First-principles data

formula & system & method & remark & effective correlation energy U_eff at charge state -1 [eV] \\
\hline
interstitial oxygen close to the interface of SiO$_2$ with the (11$\bar{2}$0) face of 4H-SiC & 1.4 Å into the 4H-SiC from interface 1, bonded to 2 Si at charge +2, bonded to 3 Si at charge -2 & DFT-HSE06 & one site in one model; includes a wider rearrangement of the stack; the defect moves or rebonds away from this site; this method missed its lab check & -0.49 \\